Calculated properties

interstitial F in amorphous In-Ga-Zn oxide (In:Ga:Zn = 3:1:1) (charge -1, as a fluoride ion, with F bonded to In at 2.24 Å, In at 2.35 Å, In at 2.47 Å) was studied in DFT-r2SCAN (remark: a learned potential made the glass), where its largest harmonic vibrational wavenumber with only the defect atoms free to move equals 315 cm⁻¹ and its QTAIM charge of that F atom equals -0.81 e.